- trigonal ordered MoSSe0.5Te0.5 [P3m1]: PBE+D3(BJ) length of lattice vector a 3.261 Å, c lattice constant 12.63 Å, density ρ 6.601 g cm⁻³, avg. NN distance rNN 2.500 Å, shortest bond length from Mo to its first coordination sphere 2.425 Å, longest Mo–neighbour distance in the first coordination sphere 2.697 Å
- trigonal ordered ScIn0.5Ga0.5O3 [P-3m1]: PBE V/N 12.5 Å^3/atom
- hexagonal Sn2Cu3Au3 [P-6m2]: PBEsol V/N 16.6 Å^3/atom
- orthorhombic ordered Hf0.75Zr0.25O2 [Cmmm]: HSE06@PBE calculated smallest direct gap 5.424 eV
- rhombohedral CdPbS2 [R3m]: rSCAN (remark: doubtful: it includes the strain energy of another functional's geometry) formation energy -0.57 eV/atom
- trigonal ordered CuIn0.25Ga0.75O2 [P-3m1]: optB88-vdW (remark: doubtful: it includes the strain energy of another functional's geometry) formation energy -1.44 eV/atom
- orthorhombic tridymite (SiO2) [C2221]: PBE formation energy -2.80 eV/atom [experiment: SiO2 (phase not stated): formation enthalpy -911 kJ/mol (298 K, crystalline)]
- InBN2 [Cm], +3% uniaxial strain along [010]: PBEsol V/N 11.5 Å^3/atom
- orthorhombic ordered Ba0.5Sr0.5TiO3 [Amm2], +1.5% biaxial strain in the (001) plane: PBE+U calculated energy gap 2.43 eV [experiment: Ba0.5Sr0.5TiO3 (alloy, Pm-3m): optical gap 3.2 eV (film, spin-coated at 8000 rpm on Si, annealed at 850 C, Tauc plot from reflectance)]
- monoclinic HfCaRb2Se4 [C2/m], +3.6% uniaxial strain along [100]: HSE06@PBE calculated energy gap 1.85 eV
- ordered BiSbTe1.5Se1.5, nanosheet, +0.8% biaxial strain in its plane: HSE06@PBE electron affinity χ 4.80 eV
- monoclinic ZrHf6N7 [C2/m], +2.4% biaxial strain in the (001) plane: LAK DOS near EF (about ±0.4 eV) 0.312 states/eV per atom
- InAlO3 [R3c]: PBEsol compression modulus 181 GPa
- trigonal ordered ZnS0.25Se0.25Te0.5 [P3m1]: PBE effective mass of electrons 0.10 m_e
- rhombohedral TaBiPb2O6 [R-3]: r²SCAN formation energy -1.93 eV/atom
- IrAl [P3m1]: PBE V/N 14.6 Å^3/atom
- tetragonal Mn2Ca2N [P4/mmm], -1% biaxial strain in the (001) plane: PBE length of lattice vector a 5.010 Å, c lattice constant 3.757 Å, density ρ 3.594 g cm⁻³, avg. NN distance rNN 2.379 Å, shortest bond length from Mn to its first coordination sphere 1.878 Å, longest Mn–neighbour distance in the first coordination sphere 3.131 Å
- monoclinic ordered Sn0.75Ge0.25Se [Pm]: r²SCAN+rVV10 shortest bond length from Sn to its first coordination sphere 2.732 Å, longest Sn–neighbour distance in the first coordination sphere 2.796 Å
- LaBiGa2O6 [P-3m1]: MS2 calculated energy gap 2.31 eV
- tetragonal InMgLa6C2 [P4/mmm]: PBEsol density ρ 5.925 g cm⁻³, avg. NN distance rNN 2.804 Å, length of lattice vector a 5.189 Å, c lattice constant 10.38 Å, average of the 12 shortest interatomic distances from the Mg site 3.693 Å
- monoclinic TaW3 [P2/m]: PET-MAD-S 1.6 (machine-learned potential) formation energy -0.06 eV/atom
- tetragonal AgTi2 [I4/mmm]: PET-MAD-S 1.6 (machine-learned potential) V/N 17.1 Å^3/atom
- cubic TaAlMg2O6 [Fm-3m]: PBE (remark: doubtful: it includes the strain energy of another functional's geometry) formation energy -2.42 eV/atom
- trigonal Mg2BaP2 [P-3m1], +2.4% biaxial strain in the (10-10) plane, other dimensions held: PBE strain energy 10.85 meV atom⁻¹, average in-plane stress (tensile positive) 2.723 GPa